## TaVIr2 in P4/mmm, P4/mmm order with 0% unlike pairs
r²SCAN results
density of states within about 0.4 eV of the Fermi level: 0.826 states/eV per atom

## IrPdNi4Ge4Si2 in I4mm, tetragonal
r²SCAN results
density of states within about 0.4 eV of the Fermi level: 0.451 states/eV per atom